Task: estimate the DFT (r2SCAN) result for Na₄LiCu₅O₆F₂ (P2₁/m).
Answer: mass density 4.27 g cm⁻³, formation energy ΔE_cp relative to the most competing phases 45 meV/atom, E_coh 3.91 eV atom⁻¹ and density of states at the Fermi level 0.14 per eV per atom

Task: estimate the RPBE result for the (111) surface plane of MnCu₄Sn (F4̄3m).
Answer: ΔE_H (RPBE) -0.43 eV